{"compound": "Si at the Σ17 (530)[001] symmetric tilt grain boundary in bcc Mo", "system": "most stable site, one solute atom per 0.87 nm²", "method": "r²SCAN", "r_min(Si–Mo) measured from the solute [angstrom]": 2.45, "q_Bader of the Si solute [e]": -0.57, "Voronoi volume of the Si solute [Å3]": 15.4}